Simulation summary

With r2SCAN meta-GGA, we obtain for the zirconium gallium aluminum carbide Zr4GaAlC2 (P-6m2) a V/N of 17.2 Å^3/atom.

Calculations on intermetallic TaW3 (Fm-3m) with r2SCAN meta-GGA yield a V/N of 16.3 Å^3/atom.

With r2SCAN+U, we obtain for K5Np3O12 (P-62m) a V/N of 17.2 Å^3/atom.

With r2SCAN meta-GGA, we obtain for the barium copper germanide Ba3Cu2Ge4 (C2/m) a V/N of 26.6 Å^3/atom.